First-principles data

Cs2OsO4Cl2 in No. 81 / r²SCAN+rVV10 / ρ: 3.82 g/cm³ / energy relative to the most stable decomposition products: 63 meV per atom / cohesive energy (E_coh): 4.23 eV/atom
CoO in P63/mmc / r²SCAN+U / maximum altermagnetic spin splitting: 0.86 eV / mean altermagnetic spin-splitting energy ⟨ΔE⟩: 0.080 eV / energy gain of the most stable altermagnetic configuration over the lowest non-altermagnetic one: 25.3 meV per magnetic atom
TmPdZn in No. 62 / r2SCAN meta-GGA (remark: 4f levels left out) / calculated VBM–CBM gap: 0.00 eV
Li2PtAl in No. 216 / r²SCAN+rVV10 / magnetization M: 0.00 μB/atom
Na2AlMoO4 in No. 12 / r²SCAN+U / V/N: 10.3 Å3/atom
Tm(OH)3 in No. 7 / optB86b-vdW / ρ: 5.40 g/cm³ / energy relative to the most stable decomposition products: 22 meV per atom [experiment: Tm(OH)3 (P63/m): density 6.28 g/cm³]
SrNbMo2Te3 in Pm / r2SCAN meta-GGA / formation energy from the elements: -0.80 eV/atom
Mg8Zr2As3Se7 in P-6m2 / DFT-LDA / ρ: 4.88 g/cm³ / Fermi-level density of states: 0.32 per eV per atom
ScAlO3 perovskite in Pnma / DFT (PBE) / formation energy from the elements: -3.23 eV/atom
BaHg2In in No. 225 / r2SCAN meta-GGA / ρ: 9.23 g/cm³ / cohesive energy (E_coh): 1.83 eV/atom / Fermi-level density of states: 0.50 per eV per atom
ZrMnAs in No. 129 / r2SCAN meta-GGA / formation energy from the elements: -0.84 eV/atom
CoPt2IrO6 in No. 74 / r²SCAN+U / ρ: 11.01 g/cm³ / Fermi-level density of states: 0.171 per eV per atom